First-principles data

Within r2SCAN+rVV10, Ag2CdSiTeSe3 (Cm, No. 8) is found to have a volume per atom of 26.5 Å^3/atom.
Fe3SnSi2 (P6/mmm, No. 191) was studied in DFT (r2SCAN), where its max. atomic moment equals 2.17 μ_B, its spontaneous magnetization equals 0.00 T, its abs(P(EF)) equals 0.00 % and its energy advantage of parallel spin alignment over the best alternative arrangement equals -31 meV per magnetic atom.